We ran DD-PBE0 on HSE06 geometries on a N dopant on an O site (N_{O}) in m-HfO2 (charge +2, spin 1/2, on the O site with 3 Hf at a mean 2.08 Å, about C1 symmetry, nucleus: Hf with 7 O at 2.05 to 2.27 Å, 3.1 Å from the atom with the most spin) (remark: the isotropic part lacks core polarization) and found that its isotropic hyperfine coupling constant of ¹⁷⁷Hf is 17.3 MHz and its dipolar ¹⁷⁷Hf hyperfine coupling constant T (A∥ = a_iso + 2T) is 1.59 MHz.